Simulation summary

compound & case & theory & remark & result \\
\hline
single Cl-for-O substitution in an amorphous InGaZnO4 model obtained by cooling at 3 K ps⁻¹ & mean over sites, Fermi level at the conduction band minimum, against ½Cl2 and ½O2 & r²SCAN & a learned potential made the glass; not checked against measurements & energy of formation for charge state +1 1.56 eV \\
alpha-quartz silicon dioxide & O interstitial, net spin 1 μB at charge -1 and 0 μB at charge -2, in a metastable form at charge -2 & HSE06 + one-dimensional multiphonon theory & the repulsion is overstated; depends on where the coupling is taken; such values missed their lab check badly, and real capture can be far faster & direct multiphonon electron capture cross-section at 300 K, charge state -1 6.7e-20 cm²; direct multiphonon electron capture cross-section at 150 K, charge state -1 1.5e-21 cm²; direct multiphonon electron capture cross-section at 450 K, charge state -1 4.6e-19 cm²; direct multiphonon rate coefficient for electron capture at T = 300 K into the defect with initial charge q = -1 1.1e-12 cm³/s; Ea of the electron capture cross section around 300 K, defect initially in charge state -1 0.13 eV \\